Computed values

r²SCAN+rVV10//rev-vdW-DF2 run on H2 adsorbed on Mo(110) precovered with 1.7 (Cp) per nm², 1.75 nm² cell (remark: the same calculation in rev-vdW-DF2 missed its lab check on clean surfaces; it may split as it lands; the clean surface's cell may differ in width) finished: change in adsorption energy relative to the clean surface (positive = weaker binding) = 0.00 eV
rev-vdW-DF2 run on H2 adsorbed on Ru(10-15) precovered with 2.4 (EtCp) per nm², 1.69 nm² cell (remark: this method missed its lab check on clean surfaces; it may split as it lands; the clean surface's cell may differ in width) finished: change in adsorption energy relative to the clean surface (positive = weaker binding) = 0.33 eV